Computed values

[PBEsol+DMFT] MoSnS4 [I-4]: largest lasting magnetic moment of any d shell in the paramagnetic regime = 0.079 Bohr magnetons, highest instantaneous on-site magnetic moment of the d electrons = 1.740 Bohr magnetons
[GGA-PBEsol] LaCoNiAs2 [I-4m2, #119]: calculated E_g = 0.00 eV
[vdW-DF-cx] HfSc2Mn3Ge3 [Amm2, #38]: electronic density of states near the Fermi level (within about 0.4 eV) = 0.813 states/eV per atom, spin polarization around the Fermi energy = -17.80 %, maximum local spin moment = 2.794 Bohr magnetons
[HSE] ordered Al0.25In0.75O [Amm2, #38]: highest Γ-point phonon frequency of the simulation cell = 657.4 cm^-1, mixing enthalpy with respect to I4/mmm InO and I4/mmm AlO = -15.94 meV per atom
[HSE] CaLa2Ru [R-3m]: electronic density of states near the Fermi level (within about 0.2 eV) = 0.569 states/eV per atom, mean magnitude of the group velocity on the Fermi surface = 2.934 10⁵ m/s, G_H = 11.45 GPa, Young's modulus (Voigt–Reuss–Hill average) = 29.74 GPa, elastic stiffness constant C11 = 54.28 GPa, elastic stiffness constant C12 = 18.58 GPa
[LMBJ] NaGaS2 [P-3m1, #164] (remark: doubtful): harmonic mean of the directional hole effective masses = 0.714 m₀
[r²SCAN] TaRuNiCu [Pmmm], -2.4% biaxial strain in the (001) plane: lowest zone-centre optic mode frequency (negative when imaginary) = 137.6 cm^-1
[MACE-MPA-0 (machine-learned potential)] BaCaOsO6 [P3]: B_0 = 68 GPa